Simulation summary

compound, case, functional, remark, result
MoSe2/Ga2Se3 heterobilayer with polar α-In2Se3-type Ga2Se3, "2×2 on √3×√3 cells, rotated by 30°, the polar layer strained to fit", r²SCAN+rVV10, not checked against measurements, biaxial strain of the α-In2Se3-type Ga2Se3 layer 0.97 %; magnitude of the electrostatic potential step across a lone α-In2Se3-type Ga2Se3 layer on this lattice 1.255 V; MoSe2 layer biaxial strain 0.00 %
GaSe/Ga2Se3 heterobilayer with polar α-In2Se3-type Ga2Se3, "1×1 on 1×1 cells, the polar layer strained to fit", r²SCAN+rVV10, not checked against measurements, biaxial strain of the α-In2Se3-type Ga2Se3 layer -0.67 %; magnitude of the electrostatic potential step across a lone α-In2Se3-type Ga2Se3 layer on this lattice 1.303 V; GaSe layer biaxial strain 0.00 %